When the reaction OH* + EtOH → OEt* + H2O (EtOH = ethanol) on amorphous SiO$_{2}$ with a methylated surface, used as a model of SiOCH, having 2.8 Si-CH$_{3}$ and 1.4 OH per square nanometer (1.45 nm² supercell) is calculated with r²SCAN+rVV10 (remark: this method missed its lab check on barriers; one patch of a glass that a learned potential made; the slab may have a lower form), the reaction barrier from the adsorbed state is 1.24 eV and the ΔE‡ relative to the separated reactants is 0.47 eV. When the reaction H(g) + H* → H2(g) (abstraction by a radical) at a surface Si atom on Si(111):H (1.15 nm² surface cell) is calculated with r²SCAN+rVV10 (remark: this method missed its lab check on barriers; no saddle was found), the barrier height with respect to the start of the path is 0.00 eV.